Simulation summary

We ran PBEsol (partly with r²SCAN force constants) + T-matrix and Boltzmann transport on a Gd-on-Ga substitution in monoclinic gallium oxide (oct. Ga site, uncharged, defect conc. 1E20/cm³) (remark: the same calculation in r2SCAN missed its lab check) and found that its average rate of phonon scattering by defects at 1.5 THz from bond-stiffness changes alone is 4.9 ns⁻¹, its average rate of phonon scattering by defects at 2 THz from bond-stiffness changes alone is 42 ns⁻¹, its average rate of phonon scattering by defects at 3 THz from bond-stiffness changes alone is 77 ns⁻¹, its average rate of phonon scattering by defects at 4 THz from bond-stiffness changes alone is 64 ns⁻¹ and its average rate of phonon scattering by defects at 6 THz from bond-stiffness changes alone is 53 ns⁻¹.
When interstitial B in indium arsenide (InAs) (defect charge +1, concentration 1e20 cm⁻³, carrier-phonon scattering not included) is calculated with HSE06 (partly with r²SCAN force constants) + T-matrix and Boltzmann transport (remark: the same calculation in r2SCAN missed its lab check on dopants that give free carriers; the defect's scattering is probably a little low; from a small supercell, whose images affect the defect strongly), the average rate of phonon scattering by defects at 0.5 THz from bond-stiffness changes alone is 0.20 ns⁻¹, the average rate of phonon scattering by defects at 1 THz from bond-stiffness changes alone is 21 ns⁻¹, the average rate of phonon scattering by defects at 1.5 THz from bond-stiffness changes alone is 56 ns⁻¹ and the average rate of phonon scattering by defects at 2 THz from bond-stiffness changes alone is 44 ns⁻¹.
When interstitial Li in rhombohedral indium gallium zinc oxide (ZnInGaO4) (R3m, rhombohedral) (ordered approximant, net defect charge +1 e, 1×10²⁶ defects/m³, e-ph scattering omitted) is calculated with r²SCAN + T-matrix and Boltzmann transport (remark: this method missed its lab check on dopants that give free carriers; the defect's scattering is probably a little low; the real, disordered material conducts heat much less well), the average rate of phonon scattering by defects at 0.5 THz from bond-stiffness changes alone is 0.016 ns⁻¹, the average rate of phonon scattering by defects at 1 THz from bond-stiffness changes alone is 0.27 ns⁻¹ and the average rate of phonon scattering by defects at 1.5 THz from bond-stiffness changes alone is 1.7 ns⁻¹.
We ran PBEsol (partly with r²SCAN force constants) + T-matrix and Boltzmann transport on interstitial Cu in cubic diamond (carbon) (charge state q = 0, spin S = 1/2, defect density 1×10²⁰ cm⁻³) (remark: the same calculation in r2SCAN missed its lab check; leaves out scattering by the defect's spin or reorientation; rough, as its electronic state depends on the k-points; the force constants are rough) and found that its average rate of phonon scattering by defects at 4 THz from bond-stiffness changes alone is 2.0 ns⁻¹, its average rate of phonon scattering by defects at 6 THz from bond-stiffness changes alone is 16 ns⁻¹, its average rate of phonon scattering by defects at 8 THz from bond-stiffness changes alone is 100 ns⁻¹, its average rate of phonon scattering by defects at 12 THz from bond-stiffness changes alone is 190 ns⁻¹, its average rate of phonon scattering by defects at 16 THz from bond-stiffness changes alone is 190 ns⁻¹ and its average rate of phonon scattering by defects at 24 THz from bond-stiffness changes alone is 170 ns⁻¹.